Calculated properties

crystal, system, method, remark, "O-H bond length, charge state +3 [Å]", harmonic O–H stretching wavenumber in charge state +3 [cm^-1], "O-D stretch frequency in the harmonic approximation, charge state +3 [cm^-1]", anharmonic O–D stretching-mode wavenumber (q = +3) [cm^-1]
an O vacancy with added H near the interface of amorphous SiO2 on amorphous InGaZnO4, 6.4 Å into the amorphous InGaZnO4 from interface 1, r2SCAN, one site in one model; the passivant doesn't stay bonded at the defect; this method missed its lab check, 1.013, 2765, 2013, 1732